DFT results

r2SCAN meta-GGA run on Mg₃Sc₄Rh(110) surface (No. 123), 11.5 Å thick (remark: doubtful: the cells may be in different spin or electronic states, so their differences needn't come from the stated change) finished: D(E) averaged from about 0.2 eV below to about 0.2 eV above E_F = 0.790 states/eV per atom, spin polarisation in the vicinity of the Fermi level = -1.02 %
HSE06+D3(BJ) run on GaSe (Cm) finished: modulus of rigidity (Hill average) = 23.87 GPa, E_VRH = 59.05 GPa, Poisson's ratio (Voigt–Reuss–Hill average) = 0.237
DFT (PBEsol) run on Li₂VF₆ (No. 136), Pb atom occupying a Li lattice site (Pb(Li)), substituted fraction x = 1/8 finished: energy of substitution = 2.80 eV
PET-MAD-S 1.6+D3(BJ) (machine-learned potential) run on FrICl₂ (No. 166) finished: cell volume per atom = 34.4 Å³/atom
BLYP run on SrCaZr₂O₆ (No. 31) (remark: doubtful) finished: harmonic mean of the directional hole effective masses = 3.979 m_e
DFT (PBEsol) run on Ta₄Nb (No. 87), neutral vacant Ta site (VTa), 25-atom supercell finished: D(E) averaged from about 0.4 eV below to about 0.4 eV above E_F = 1.304 states/eV per atom
HSE06 hybrid DFT run on Ga₂Al₃PAs₄(010) surface (No. 44), 8.0 Å thick finished: mean nearest-neighbour (NN) spacing = 2.409 Å, slab thickness d between the centres of the outermost atoms = 6.841 Å, smallest interatomic separation = 2.333 Å
DFT-LDA run on ScPtAgIn(110) surface (No. 216), 11.6 Å thick (remark: doubtful: it includes the strain energy of another functional's geometry) finished: surface formation energy = 1.37 J/m2
MACE-MPA-0 (machine-learned potential) run on HfSnGe₂O₈ (No. 44) finished: ΔH_f = -2.20 eV atom⁻¹
r²SCAN+rVV10 run on Co₈Ge₅Si₃ (No. 146), Zn atom occupying a Co lattice site (ZnCo) (site 4 of 4), substituted fraction x = 1/16 finished: D(E) averaged from about 0.4 eV below to about 0.4 eV above E_F = 0.378 states/eV per atom
DFT (PBEsol) run on A15 triniobium germanide, Na atom occupying a Ge lattice site (NaGe), substituted fraction x = 1/8 finished: D(E) averaged from about 0.4 eV below to about 0.4 eV above E_F = 1.082 states/eV per atom
PET-OMat-S (machine-learned potential) run on Sc₂MnGaC (No. 12) finished: cell volume per atom = 15.3 Å³/atom